Simulation summary

monoclinic In2Te3Se2 in C2/m; r2SCAN+rVV10 with the gap of HSE06, with independent particles; highest principal refractive index at 1550 nm 3.74
monoclinic TlAsSe2 in Cc; r2SCAN+rVV10 with the gap of HSE06, with independent particles; highest principal refractive index at 1550 nm 3.60